Calculated properties

Within r²SCAN, Cu2MnInS4 (No. 121) is found to have a shortest Cu–S bond length of 2.29 Å, a shortest Mn–S bond length of 2.36 Å and a shortest In–S bond length of 2.48 Å. Within r²SCAN, LaMgRu (C2/m) is found to have an average net Bader charge per La atom of 1.06 e, an average net Bader charge per Mg atom of 1.09 e and an average net Bader charge per Ru atom of -2.14 e.